Calculated properties

With DFT-r2SCAN, we obtain for a full-Heusler Co2MnGe(110) slab a specific surface energy of 2.06 J/m^2.
Calculations on a TiO2-II(111) slab with r2SCAN+rVV10 yield a specific surface energy of 1.28 J/m^2. Experimentally, TiO2 (rutile, P42/mnm) has a mean surface energy of 2.2 J/m² (anhydrous surface).
With DFT-r2SCAN, we obtain for a Sc2InS4(40-1) slab [C2/m] a specific surface energy of 0.44 J/m^2.
Calculations on a chalcostibite CuSbS2(001) slab [Pnma] with DFT-r2SCAN yield a specific surface energy of 0.22 J/m^2.